compound, space group, case, functional, Bader charge of Al (ground state) [e], change in the Bader charge of Al (from the perfect crystal) [e]
alpha-aluminium oxide, "R3̄c, #167", "W interstitial, charge 0, atom: Al with 6 O at 1.82 to 2.04 Å, 4.7 Å from the defect", DFT-r2SCAN, 2.50, -0.01